Computed values

Compound & Symmetry & System & Method & Result & expt. \\
\hline
hexagonal WRu$_{3}$(0001) slab & P$\bar{6}$m2, no. 187 & - & learned potential, on a structure that it relaxed and DFT didn't & adsorption energy of CO by a learned potential, on a structure that it relaxed and DFT didn't -1.65 eV & - \\
monoclinic Fe$_{12}$CN$_{2}$ & C2/c, no. 15 & - & r²SCAN & bulk modulus 167 GPa & - \\
Hf15TaGe16 & Cm & - & r²SCAN & bulk modulus 139 GPa & - \\
Sr9Lu3ScGa2O18 & P-3c1 & (11-22) surface & r²SCAN & surface energy 1.29 J/m² & - \\
CaHf3N4 & R-3m & - & r²SCAN+rVV10 & volume 12.1 Å³ per atom & - \\
orthorhombic KPtGa$_{4}$Ge$_{2}$ & Pmm2, no. 25 & - & r²SCAN+rVV10 & volume 19.6 Å³ per atom & - \\
tetragonal Nb$_{4}$MoGe$_{5}$Sb$_{5}$(001) slab & P4/nmm, no. 129 & - & RPBE & adsorption energy of H by RPBE -0.07 eV; adsorption energy of CH3 by RPBE 0.78 eV; adsorption energy of H less that of CH3 by RPBE -0.84 eV & - \\
CsTe2O6 & R-3m & (0001) surface & r²SCAN & surface energy 0.69 J/m² & - \\
trigonal KCu$_{3}$S$_{2}$ & P$\bar{3}$m1, no. 164 & - & DD-r²SCANH with spin-orbit coupling & excess of the least direct gap over the band gap by DD-r2SCANH 0.28 eV & - \\
CsK2Bi2Ta3O12 & C2/m & - & r²SCAN & density 5.95 g/cm³; energy above competing phases 98 meV/atom; cohesive energy 5.65 eV/atom & - \\
tetragonal Cs$_{2}$SrF$_{4}$(101) slab & I4/mmm, no. 139 & - & r²SCAN+rVV10 & surface energy 0.39 J/m² & - \\
orthorhombic beryllium silicon nitride & P2$_{1}$2$_{1}$2$_{1}$, no. 19 & - & a calculation of effective masses (r²SCAN on HSE06's structure, without spin-orbit coupling) & distance from the electrons' edge to the other spin's 0.00 eV; electrons' distance to the next band at their edge 0.55 eV; holes' least distance to the next band, among the states near their edge 0.07 eV; hole mass in the lightest direction 1.86 mₑ; hole mass in the heaviest direction 2.60 mₑ; distance from the holes' edge to the other spin's 0.00 eV & - \\
cubic IrCuBe$_{2}$ & Fm$\bar{3}$m, no. 225 & - & r²SCAN & energy of formation -0.41 eV per atom & - \\
tetragonal FeTi$_{15}$O$_{32}$ & I$\bar{4}$m2, no. 119 & - & r²SCAN+U & density 3.89 g/cm³; energy above competing phases 23 meV/atom & - \\
tetragonal Sc$_{2}$Ru$_{3}$RhAl$_{4}$ & P4mm, no. 99 & - & r²SCAN & density 6.73 g/cm³; energy above competing phases 16 meV/atom; cohesive energy 5.48 eV/atom; states at Fermi level 0.36 per eV per atom & - \\
monoclinic Ta$_{7}$Ni$_{18}$Pd$_{3}$(001) slab & P2$_{1}$/m, no. 11 & non-spin-polarized & r²SCAN & work function 4.90 eV & - \\
monoclinic Cd$_{7}$Zn$_{2}$(OH)Se$_{2}$S$_{6}$Cl & P2$_{1}$/m, no. 11 & - & G₀W₀@r²SCAN & calculated band gap by G0W0 2.57 eV & - \\
TiMoAl2 & P4/mmm & - & r²SCAN & energy of formation -0.35 eV per atom & - \\
monoclinic Sc$_{4}$V$_{6}$C$_{9}$(10$\bar{2}$) slab & C2/m, no. 12 & - & r²SCAN & work function 3.94 eV & - \\
orthorhombic Cu$_{3}$B$_{2}$O$_{6}$ & Cmmm, no. 65 & - & r²SCAN+U+rVV10 & calculated band gap 1.79 eV & Cu3B2O6 (P-1): band gap 2.81 eV \\
orthorhombic Ac$_{2}$BiO$_{2}$ & Cmce, no. 64 & - & r²SCAN & density 8.78 g/cm³; energy above competing phases -110 meV/atom; cohesive energy 5.88 eV/atom & - \\
chalcopyrite LISe & I$\bar{4}$2d, no. 122 & - & r²SCAN & bulk modulus 34 GPa & - \\
AlCr2N3 & P-3m1 & compare: mixture & PBEsol against the same mixture & energy in PBEsol above the mixture of its competing phases 51 meV per atom & - \\
PbTiO3 & R-3 & O vacancy & the study of a defect in HSE06 (on r²SCAN+rVV10's structures) & defect's donor level by HSE06, below the conduction-band bottom 0.70 eV; distance of the anion vacancy's deepest level from a band edge, by HSE06 1.09 eV & - \\
tetragonal PdPtIn$_{2}$ & P4/mmm, no. 123 & - & r²SCAN & density 12.55 g/cm³; energy above competing phases 84 meV/atom; cohesive energy 4.17 eV/atom; states at Fermi level 0.33 per eV per atom & - \\
monoclinic PdAuBi$_{3}$ & P2$_{1}$/m, no. 11 & - & r²SCAN+rVV10 & shear modulus 15 GPa; Young's modulus 42 GPa & - \\
cubic Ni$_{24}$Ru$_{3}$OsZn$_{4}$ & Pm$\bar{3}$m, no. 221 & - & r²SCAN & energy of formation -0.01 eV per atom & - \\
orthorhombic Gd$_{2}$Mn$_{2}$O$_{7}$ & Ima2, no. 46 & - & HSE06 & calculated band gap 3.10 eV & - \\
ZrNiSi & Pnma & (101) surface & the study of adsorption in HSE06 (starting from r²SCAN's structures) & adsorption energy of H by HSE06 -1.08 eV; adsorption energy of N by HSE06 -1.73 eV; adsorption energy of H less that of N by HSE06 0.65 eV & - \\
Cu6Al19Se32 & P-42m & - & r²SCAN & bulk modulus 49 GPa & - \\
monoclinic sodium strontium orthoborate(130) slab & P2$_{1}$/c, no. 14 & - & r²SCAN & surface energy 0.85 J/m² & - \\
CaMgS2 & R-3m & - & r²SCAN+rVV10 & density 2.67 g/cm³; energy above competing phases 28 meV/atom; cohesive energy 4.61 eV/atom & - \\